Pd<sub>2</sub>Si (P-62m), vacancy-mediated migration of Zn, substitutional on the Pd site, paired with a Pd vacancy, chemical potentials limited by the elemental phases or spontaneous vacancy formation, competing compounds neglected | RPBE on r²SCAN geometries (remark: the same calculation in r2SCAN missed its lab check; diffusion in real samples may be far faster) | diffusion activation energy at the equilibrium vacancy concentration under Pd-rich conditions 2.36 eV | diffusion activation energy at the equilibrium vacancy concentration under Si-rich conditions 1.37 eV